Computed values

formula & space group & case & functional & remark & result & observed \\
\hline
MoReS$_{4}$ & No. 187 & - & PBE+D3(BJ) & - & density of states N(E) averaged over approximately E$_{F}$ ± 0.2 eV 0.567 states/eV per atom & - \\
CuZnSSe & No. 156 & +2% biaxial strain in the (10-10) plane, other dimensions held & PBE & - & density of states N(E) averaged over approximately E$_{F}$ ± 0.2 eV 0.511 states/eV per atom; average v$_{F}$ 3.655 10⁵ m/s; strain energy E$_{s}$ 7.186 meV atom⁻¹; average in-plane stress (tensile positive) 2.813 GPa & - \\
VNb$_{2}$CN$_{2}$ & No. 156 & - & LDA & - & density of states N(E) averaged over approximately E$_{F}$ ± 0.2 eV 0.484 states/eV per atom & - \\
InGa4P2Sb3 & R3m & -0.75% biaxial strain in the (0001) plane & PBE+D3(BJ) & - & density of states N(E) averaged over approximately E$_{F}$ ± 0.2 eV 0.029 states/eV per atom & - \\
NdS & Fm-3m & - & SCAN & - & density of states N(E) averaged over approximately E$_{F}$ ± 0.2 eV 1.071 states/eV per atom; average v$_{F}$ 2.645 10⁵ m/s; spin polarization P close to the Fermi level 70.43 %; largest atomic spin magnetic moment 2.921 μB & - \\
Hf$_{2}$AlC MAX phase & - & - & PBEsol & - & density of states N(E) averaged over approximately E$_{F}$ ± 0.2 eV 0.290 states/eV per atom & - \\
LaPt$_{4}$In & No. 216 & +1% biaxial strain in the (001) plane & PBEsol & - & density of states N(E) averaged over approximately E$_{F}$ ± 0.2 eV 0.472 states/eV per atom; strain energy E$_{s}$ 2.320 meV atom⁻¹; average in-plane stress (tensile positive) 1.966 GPa & - \\
Ti$_{3}$Nb$_{2}$N$_{5}$ & No. 166 & +3.6% shear strain between [11-20] and [0001] & LAK & - & density of states N(E) averaged over approximately E$_{F}$ ± 0.2 eV 0.423 states/eV per atom; strain energy E$_{s}$ 8.566 meV atom⁻¹; stress in shear 7.445 GPa & - \\
TiNbAl$_{2}$ & No. 166 & on the lattice of TiCoAl2 & PBE & - & density of states N(E) averaged over approximately E$_{F}$ ± 0.2 eV 0.815 states/eV per atom; average v$_{F}$ 3.386 10⁵ m/s; direction-averaged Drude plasma frequency 4.723 eV; ω$_{p}$ (basal plane) 4.882 eV; Drude plasma energy ħω_p along the c axis 4.388 eV; ρ × λ (directional average) 9.347 10⁻¹⁶ Ω m² & - \\
TaGe & No. 225 & on the lattice of HfGe & PBEsol & - & density of states N(E) averaged over approximately E$_{F}$ ± 0.2 eV 0.677 states/eV per atom; isotropic shear modulus μ (Hill approximation) 51.09 GPa; VRH Young's modulus 131.9 GPa; elastic stiffness coefficient c$_{11}$ 256.4 GPa; elastic stiffness coefficient c$_{12}$ 29.17 GPa; elastic stiffness coefficient c$_{44}$ 27.93 GPa & - \\
TlGaBi2 & P4/mmm & - & PBE & doubtful: the k-mesh, or the interpolation on it, may be too coarse & density of states N(E) averaged over approximately E$_{F}$ ± 0.2 eV 0.479 states/eV per atom; average v$_{F}$ 6.984 10⁵ m/s & - \\
Ga$_{2}$NP & No. 156 & - & WC & - & density of states N(E) averaged over approximately E$_{F}$ ± 0.2 eV 0.088 states/eV per atom & - \\
Y$_{2}$Ni$_{3}$SbCl & No. 160 & - & PBE & - & density of states N(E) averaged over approximately E$_{F}$ ± 0.2 eV 0.680 states/eV per atom & - \\
τ-AlMn & - & - & LDA (VWN) & - & density of states N(E) averaged over approximately E$_{F}$ ± 0.2 eV 0.571 states/eV per atom; average v$_{F}$ 4.492 10⁵ m/s; spin polarization P close to the Fermi level -39.77 %; largest atomic spin magnetic moment 2.236 μB & AlMn (τ, P4/mmm): ordered moment = 1.94 μB (for Mn) \\
TaNbCSi & R3m & - & LDA & - & density of states N(E) averaged over approximately E$_{F}$ ± 0.2 eV 0.656 states/eV per atom; average v$_{F}$ 4.988 10⁵ m/s & - \\
ordered Cd$_{0.5}$Hg$_{0.5}$Te & No. 123 & +0.75% uniaxial strain along [001] & LDA & - & density of states N(E) averaged over approximately E$_{F}$ ± 0.2 eV 0.475 states/eV per atom; strain energy E$_{s}$ 0.491 meV atom⁻¹; σ$_{uniaxial}$ (tensile > 0) 0.762 GPa & - \\
Mn$_{2}$Fe$_{2}$N & No. 65 & -2.25% uniaxial strain along [001], other dimensions held & optB88-vdW & - & density of states N(E) averaged over approximately E$_{F}$ ± 0.2 eV 1.197 states/eV per atom; spin polarization P close to the Fermi level 26.68 %; largest atomic spin magnetic moment 1.893 μB & - \\
Mn$_{4}$AuZn$_{3}$ & No. 123 & +1% uniaxial strain along [100], other dimensions held & PBEsol & - & density of states N(E) averaged over approximately E$_{F}$ ± 0.2 eV 0.614 states/eV per atom; spin polarization P close to the Fermi level -34.88 %; largest atomic spin magnetic moment 3.801 μB & - \\
Ni$_{3}$Ag$_{3}$GaBi & No. 25 & at 5 GPa & PBE & - & density of states N(E) averaged over approximately E$_{F}$ ± 0.2 eV 0.557 states/eV per atom & - \\
fluorite-type CoSi2 & Fm-3m & - & WC & - & density of states N(E) averaged over approximately E$_{F}$ ± 0.2 eV 0.340 states/eV per atom; average v$_{F}$ 7.537 10⁵ m/s & - \\
Heusler ScAg$_{2}$In & - & - & PBE & - & density of states N(E) averaged over approximately E$_{F}$ ± 0.2 eV 0.410 states/eV per atom; average v$_{F}$ 6.083 10⁵ m/s; isotropic shear modulus μ (Hill approximation) 25.25 GPa; VRH Young's modulus 68.88 GPa; elastic stiffness coefficient c$_{11}$ 92.83 GPa; elastic stiffness coefficient c$_{12}$ 80.19 GPa & - \\
Ag$_{2}$AuSn & No. 216 & - & PBEsol & - & density of states N(E) averaged over approximately E$_{F}$ ± 0.2 eV 0.236 states/eV per atom; average v$_{F}$ 10.26 10⁵ m/s & - \\
TiSnS & No. 156 & - & PBE & - & density of states N(E) averaged over approximately E$_{F}$ ± 0.2 eV 0.559 states/eV per atom; average v$_{F}$ 3.920 10⁵ m/s & - \\
HfMoN$_{2}$ & No. 123 & - & PBE & - & density of states N(E) averaged over approximately E$_{F}$ ± 0.2 eV 0.650 states/eV per atom; average v$_{F}$ 4.875 10⁵ m/s & - \\